Within r2SCAN+rVV10, the band of the O-H stretch of OH bonded to Si (one mode per cell) at the reacting site after the step O-H* + O-Hf(NEtMe)3* → (O)2Hf(NEtMe)2* + HNEtMe (earlier: Hf(NEtMe)4 binds at O-H and loses NEtMe as HNEtMe) on OH-terminated amorphous SiO2 (4.1 OH nm⁻²) (1.5 nm² supercell) (remark: such values missed their lab check in r2SCAN+rVV10; one small patch, and a learned potential made the glass; the product may have lower forms) is found to have a band position (harmonic approximation) of 3761 cm⁻¹, a Morse-estimated fundamental ν01 of 3571 cm⁻¹ and a harmonic band position after H → D exchange of 2738 cm⁻¹.
The band of the Ge-H stretch of GeH bonded to three Si (one mode per cell) at the reacting site before the step H* + H* → H2(g) (at the two atoms of one dimer (Si-H and Ge-H)) on (2×1)-reconstructed Si(001) with all other surface sites left bare (2.4 nm² supercell) was studied in rev-vdW-DF2, where its band position (harmonic approximation) equals 1981 cm⁻¹.